When Ag2TaPO6 in C2/m is calculated with PBEsol, the mean interatomic distance between tantalum and its 2 nearest neighbouring atoms is 1.857 Å.
We ran r2SCAN on ZrTa5NiGe2 in No. 38 and found that its mean interatomic distance between tantalum and its 2 nearest neighbouring atoms is 2.642 Å.